beta-iron disilicide, W atom occupying a Fe lattice site (site 1 of 2), 6.25% W; DD-PBE0; theoretical widest gap near the Fermi level: 0.482 eV; theoretical gap between filled and empty levels: 0.482 eV; vs experimental value: undoped FeSi2 (β, Cmce): band gap 0.85 eV (direct)